Simulation summary

| Compound | System | Theory | Remark | Result |
|---|---|---|---|---|
| HfSSe (S-Hf-Se from the top) on HfSe2 halfway between AbC AbC and AbC BcA stacking | bottom-up stacking notation, uppercase anions, strained into a commensurate 1×1 cell | optB86b-vdW | not checked against measurements | electrostatic potential offset between vacuum plateaus (top minus bottom) 31.6 mV |
| bilayer of HfSSe (S-Hf-Se from the bottom) in AbC AcB stacking | stacking written from the bottom layer up, anion sites capitalized | HSE06-D3(BJ) on r²SCAN+rVV10 geometries | not checked against measurements | electrostatic potential offset between vacuum plateaus (top minus bottom) -46.6 mV |
| bilayer of boron phosphide on MoSSe (Se-Mo-S from the bottom) in AbA Ab stacking | bottom-up stacking notation, uppercase anions, strained into a commensurate 1×1 cell | rev-vdW-DF2 | not checked against measurements | electrostatic potential offset between vacuum plateaus (top minus bottom) -593.7 mV |
| AbC AbC parallel bilayer, CdI2-type ZnBr2 on ZrS2 | bottom-up stacking notation, uppercase anions, strained into a commensurate 1×1 cell | optB86b-vdW | not checked against measurements | electrostatic potential offset between vacuum plateaus (top minus bottom) 96.9 mV; in-plane rigid-layer mode frequency 16.8 cm⁻¹; LB mode frequency (rigid-layer approximation) 34.3 cm⁻¹ |